Compound, Symmetry, Theory, Remark, Enthalpy of mixing ΔH_mix from the Fm3̄m end members AgTl₂AlF₆ and AgIn₂AlF₆ [meV atom⁻¹]
AgTlInAlF₆, F4̄3m, LDA, doubtful: the cell and its end members may not have kept one structure, -0.198